Calculated properties

Compound; Symmetry; Method; Result
La₂PdPt₄Si₃; P4̄m2; DFT (r2SCAN); "mean Bader atomic volume of lanthanum 20.0 Å3; mean Bader atomic volume of palladium 17.3 Å3; mean Bader atomic volume of platinum 22.9 Å3; mean Bader atomic volume of silicon 12.8 Å3"
K₃In₂I₅; C2/m; r2SCAN+rVV10; "mean Bader atomic volume of potassium 22.8 Å3; mean Bader atomic volume of indium 33.1 Å3; mean Bader atomic volume of iodine 57.8 Å3"
Y₂NiIr₄Si₃; P4̄m2; DFT (r2SCAN); "mean Bader atomic volume of yttrium 14.2 Å3; mean Bader atomic volume of nickel 12.0 Å3; mean Bader atomic volume of iridium 23.2 Å3; mean Bader atomic volume of silicon 10.4 Å3"
Rb₆CdO₄; P6₃mc; DFT (r2SCAN); "mean Bader atomic volume of rubidium 25.3 Å3; mean Bader atomic volume of cadmium 16.9 Å3; mean Bader atomic volume of oxygen 19.1 Å3"
Ti₄ZnGeC₂; P6̄m2; DFT (r2SCAN); "mean Bader atomic volume of titanium 9.7 Å3; mean Bader atomic volume of zinc 21.8 Å3; mean Bader atomic volume of germanium 21.5 Å3; mean Bader atomic volume of carbon 13.0 Å3"
La2Ti2O5Se2; C2/m; DFT (r2SCAN); "mean Bader atomic volume of lanthanum 18.3 Å3; mean Bader atomic volume of titanium 7.8 Å3; mean Bader atomic volume of oxygen 15.3 Å3; mean Bader atomic volume of selenium 28.5 Å3"
Sr₂Rh₄ZnGe₃; P4̄m2; DFT (r2SCAN); "mean Bader atomic volume of strontium 17.3 Å3; mean Bader atomic volume of rhodium 21.2 Å3; mean Bader atomic volume of zinc 14.2 Å3; mean Bader atomic volume of germanium 17.5 Å3"
Li3YI6; C2; r2SCAN+rVV10; "mean Bader atomic volume of lithium 4.2 Å3; mean Bader atomic volume of yttrium 15.7 Å3; mean Bader atomic volume of iodine 49.8 Å3"
C₁₃H₂₀N₂O; P1̄; r2SCAN+rVV10; "mean Bader atomic volume of carbon 8.7 Å3; mean Bader atomic volume of hydrogen 6.1 Å3; mean Bader atomic volume of oxygen 17.6 Å3; mean Bader atomic volume of nitrogen 11.3 Å3"
SnTaTe2; P63/mmc; r2SCAN+rVV10; "mean Bader atomic volume of tin 33.7 Å3; mean Bader atomic volume of tantalum 16.0 Å3; mean Bader atomic volume of tellurium 31.1 Å3"
Cs₂CoF₄; I4/mmm; r2SCAN+U; "mean Bader atomic volume of cesium 33.0 Å3; mean Bader atomic volume of cobalt 9.3 Å3; mean Bader atomic volume of fluorine 14.2 Å3"
RbCoCl₃; P6₃/mmc; r2SCAN+U+rVV10; "mean Bader atomic volume of rubidium 27.5 Å3; mean Bader atomic volume of cobalt 10.2 Å3; mean Bader atomic volume of chlorine 28.6 Å3"
BiAlTeO₆; P3̄1c; DFT (r2SCAN); "mean Bader atomic volume of bismuth 17.8 Å3; mean Bader atomic volume of aluminum 3.2 Å3; mean Bader atomic volume of tellurium 8.4 Å3; mean Bader atomic volume of oxygen 13.8 Å3"
BaCe₂ZnS₅; I4/mcm; DFT (r2SCAN); "mean Bader atomic volume of barium 26.3 Å3; mean Bader atomic volume of cerium 19.6 Å3; mean Bader atomic volume of zinc 12.4 Å3; mean Bader atomic volume of sulfur 27.3 Å3"
MgGeO₃; Pmma; DFT (r2SCAN); "mean Bader atomic volume of magnesium 4.9 Å3; mean Bader atomic volume of germanium 7.6 Å3; mean Bader atomic volume of oxygen 14.9 Å3"
Hf6Al6N; Fd-3m; DFT (r2SCAN); "mean Bader atomic volume of hafnium 17.0 Å3; mean Bader atomic volume of aluminum 18.1 Å3; mean Bader atomic volume of nitrogen 12.3 Å3"